[TASK] H interstitial near the amorphous La2O3/amorphous SiO2 interface, host a-SiO2, depth from interface 2: 3.5 Å, bonded neighbors: 1 O at q = +1, 1 Si at q = -1 (remark: one site in one model; a metastable level in HSE06; not converged with the cell's size; its depth differs with its charge; the same calculation in HSE06 missed its lab check): transition level above valence band of amorphous La2O3 (+1/0) = 4.67 eV, transition level above valence band of amorphous La2O3 (0/-1) = 0.63 eV